Task: estimate the r²SCAN result for RhTl2NaF6 (Fm-3m).
Answer: number of 2p electrons per fluorine atom in filled states 5.6 and occupied F 2p band centre relative to the VBM -4.10 eV

Task: estimate the r2SCAN+U result for Sn2CuBa2F14 (C2/c).
Answer: number of 5p electrons per barium atom in filled states 6.0, occupied Ba 5p band centre relative to the VBM -9.39 eV, number of 3d electrons per copper atom in filled states 9.1, occupied Cu 3d band centre relative to the VBM -2.08 eV, number of 5s electrons per tin atom in filled states 0.5 and occupied Sn 5s band centre relative to the VBM -6.42 eV

Q: What does r²SCAN give for Pd8SnSb2 (Cm)?
A: The number of 4d electrons per palladium atom in filled states is 9.4, the normalized first moment of the occupied Pd 4d projected density of states about E_F is -2.94 eV, the number of 5s electrons per tin atom in filled states is 1.4, the normalized first moment of the occupied Sn 5s projected density of states about E_F is -8.08 eV, the number of 5p electrons per tin atom in filled states is 2.5 and the normalized first moment of the occupied Sn 5p projected density of states about E_F is -3.88 eV.

Q: What does r2SCAN+U give for VZnFrP6O18 (P1)?
A: The number of 2p electrons per oxygen atom in filled states is 4.8 and the occupied O 2p band centre relative to the VBM is -4.30 eV.